Calculated properties

## thermal ALD of Rh on the Rh(100) surface from alternating pulses of [RhCl(CO)₂]2 and NH₃, doses: 10 Pa for 2 s then 100 Pa for 10 s, with 5 s purges
a mean-field microkinetic model on rev-vdW-DF2 (worse than guessing on published processes) results
remark: this model missed its lab check; depends on steps whose barriers are unknown; the model has no sink for the precursor's carbon, so any that stays limits growth; saturation is unsure, as dense layers rebuild the surface; unlimited, CVD-like growth from an endless supply of gas
net areal density of Rh atoms added per cycle at 300 °C: 81 atoms/nm²
net areal density of Rh atoms added per cycle at 400 °C: 2600 atoms/nm²